First-principles data

RPBE run on CoAg [P-6m2], (11-20) surface, 4.1 Å film finished: DOS within ~0.2 eV of E_F = 0.990 states/eV per atom, spin polarisation near the Fermi level = -62.91 %, highest spin magnetic moment among all atomic sites = 1.964 μB
LDA run on niobium hemicarbide, slab cut parallel to the (10-10) plane, roughly 8 Å in thickness, outermost Nb sites occupied by W finished: DOS within ~0.2 eV of E_F = 0.764 states/eV per atom
r2SCAN+rVV10 run on HfTiSi2, (100) film, about 7 Å thick (on the ordered crystal's own axes), with Nb for the outermost Ti finished: DOS within ~0.2 eV of E_F = 0.609 states/eV per atom
revPBE run on PtInGa [F-43m], (110) surface, 10.9 Å film finished: DOS within ~0.2 eV of E_F = 0.439 states/eV per atom
GGA-PBEsol run on (11-20) InAlCO surface [P3m1], film 5.1 angstroms in thickness finished: DOS within ~0.2 eV of E_F = 0.327 states/eV per atom
GGA-PBEsol run on AuCuSn2 [P-3m1] finished: DOS within ~0.2 eV of E_F = 0.321 states/eV per atom, average v_F = 11.32 10⁵ m/s
GGA-PBE run on WMo3 [P4/mmm], (110) surface, 6.7 Å film finished: DOS within ~0.2 eV of E_F = 0.881 states/eV per atom
GGA-PBEsol run on (0 0 1) CoNi2Si6 surface [Immm], film 22.6 angstroms in thickness finished: DOS within ~0.2 eV of E_F = 0.162 states/eV per atom
GGA-PBE run on (11-20) CoNiAs2 surface [P-3m1], film 9.0 angstroms in thickness finished: DOS within ~0.2 eV of E_F = 0.616 states/eV per atom
GGA-PBE run on (0 1 0) Ti2NbN3 surface [Immm], film 4.3 angstroms in thickness finished: DOS within ~0.2 eV of E_F = 0.596 states/eV per atom
LDA run on Pt3S2Se4 [Cm] finished: DOS within ~0.2 eV of E_F = 0.199 states/eV per atom
LDA run on hcp Ru [P63/mmc] finished: DOS within ~0.2 eV of E_F = 0.771 states/eV per atom
GGA-PBE run on AuCuSb2 [P-3m1], (10-10) surface, 3.8 Å film finished: DOS within ~0.2 eV of E_F = 0.253 states/eV per atom
PBE+D3(BJ) run on (10-11) Sn4As3 surface [R-3m], film 10.6 angstroms in thickness finished: DOS within ~0.2 eV of E_F = 0.392 states/eV per atom
rev-vdW-DF2 run on Ti2Sn2MoSe10 [C2], nanosheet, 2 ML (remark: doubtful: the cells may differ in a second way, such as a distortion that only some of them made, so their differences needn't come from the stated change) finished: DOS within ~0.2 eV of E_F = 0.315 states/eV per atom
r²SCAN run on (0 1 0) W2MoGe2Si4 surface [Imm2], film 4.9 angstroms in thickness finished: DOS within ~0.2 eV of E_F = 0.427 states/eV per atom
rev-vdW-DF2 run on FeCoSeTe [Pmm2], nanosheet, 4 ML (remark: doubtful) finished: DOS within ~0.2 eV of E_F = 0.552 states/eV per atom
GGA-PBE run on PtCu3 [Pmmm] finished: DOS within ~0.2 eV of E_F = 0.364 states/eV per atom, average v_F = 6.835 10⁵ m/s
GGA-PBE run on YPbPS [P4/mmm] finished: DOS within ~0.2 eV of E_F = 0.057 states/eV per atom
GGA-PBEsol run on (0 1 0) HfTiSi4 surface [Amm2], film 3.6 angstroms in thickness finished: DOS within ~0.2 eV of E_F = 0.970 states/eV per atom
optB88-vdW run on (1 0 0) InAg3 surface [I4/mmm], film 8.4 angstroms in thickness (remark: doubtful: the k-mesh, or the interpolation on it, may be too coarse) finished: DOS within ~0.2 eV of E_F = 0.365 states/eV per atom
GGA-PBE run on (0 1 0) FeB-type titanium monosilicide surface, film 5.4 angstroms in thickness finished: DOS within ~0.2 eV of E_F = 0.592 states/eV per atom
GGA-PBEsol run on (1 1 0) TiTaGe2Si2 surface [F222], film 4.2 angstroms in thickness finished: DOS within ~0.2 eV of E_F = 0.470 states/eV per atom
r²SCAN run on marcasite FeTe2 [Pnnm], (110) surface, 11.9 Å film (remark: doubtful) finished: DOS within ~0.2 eV of E_F = 0.724 states/eV per atom